| crystal | symmetry | method | remark | result |
|---|---|---|---|---|
| rhombohedral Cd4SSe2Te | R3m | DFT-PBEsol | without LO-TO splitting | highest Γ-point phonon frequency 271 cm-1 |
| CaPd3Au2 | Cmmm | optB86b-vdW | - | N(E) within ~0.4 eV of EF 0.571 states/eV per atom |
| orthorhombic YSc2InN4 | Pmmm | r2SCAN+rVV10 | - | computed Eg (direct) 1.121 eV |
| monoclinic BiScS3 | P21/m | PET-OMAD-S (machine-learned potential) | - | lowest zone-center optical phonon frequency (negative if imaginary) 43.88 cm-1; lattice thermal conductivity (κxx + κyy + κzz)/3 at 300 K 3.275 W/m·K; mean phonon thermal conductivity κph at 300 K, excluding phonon-isotope scattering 3.279 W/m·K |